compound & symmetry & method & result \\
\hline
AuEu$_2$Ge$_3$ & #69 & DFT (r2SCAN) & magnetisation 1.15 T; spin polarisation at Fermi level 66 % \\
GdPbF$_5$ & #15 & DFT (r2SCAN) & magnetisation 0.81 T \\
ZnCr$_2$O$_9$P$_2$ & #62 & r2SCAN+U & magnetisation 0.45 T \\
CuSrLiF$_6$ & #149 & DFT (r2SCAN) & magnetisation 0.20 T \\
MgPt2RhO6 & Cmmm & DFT (r2SCAN) & magnetisation 0.039 T; spin polarisation at Fermi level -88 % \\
UCa$_2$Rb$_3$O$_6$ & #12 & r2SCAN+U & magnetisation 0.056 T \\
Co$_{15}$Fe$_2$Zr$_2$ & #166 & DFT (r2SCAN) & magnetisation 1.47 T; spin polarisation at Fermi level -51 % \\
HfCe$_3$Li$_3$Se$_8$ & #166 & r2SCAN+rVV10 & magnetisation 0.091 T \\
BaBePuN3 & P21/m & DFT (r2SCAN) & magnetisation 0.38 T; spin polarisation at Fermi level 100 % \\
Ga$_2$Pt$_4$Ni$_3$ & #12 & DFT (r2SCAN) & magnetisation 0.21 T; spin polarisation at Fermi level -31 % \\
Fe$_5$NbTa$_6$ & #71 & DFT (r2SCAN) & magnetisation 0.29 T; spin polarisation at Fermi level 28 % \\
Zn$_3$V$_4$Hf$_2$C$_3$ & #15 & DFT (r2SCAN) & magnetisation 0.066 T; spin polarisation at Fermi level -5 % \\